the reaction H2O* → OH* + H* on Mo(321) precovered with 3.0 (CH3)3CN per nm², 1.67 nm² cell
functional: optB88-vdW//rev-vdW-DF2
remark: the same calculation in rev-vdW-DF2 missed its lab check on clean surfaces' barriers; the layer rearranges into a lower form than its reference; the layer has a lower arrangement that the search missed; counts from the reactant's rearranged layer; the top may be too high, as its layer is in a higher form than the reactant's; the search may have missed a lower arrangement of the layer
transition-state energy relative to the adsorbed reactant: 0.42 eV

fluorinated monoclinic HfO2(-111) surface (18.3 F/nm²), surface F atom (bonded to 2 Hf; 2.6 Å below the adsorbate-free surface's top heavy atom; one of 3 alike) beside intact adsorbed Sn(NMe2)4, surface coverage 0.76 nm⁻²
functional: r2SCAN ΔSCF on r2SCAN+rVV10 geometries
remark: its lab check passed, but had no case like this; the surface is metastable, as it has a lower form; a bond of the surface opens
F 1s core ionization energy (relative to the vacuum level of the surface with no adsorbate, calibrated using one experimental peak): 692.49 eV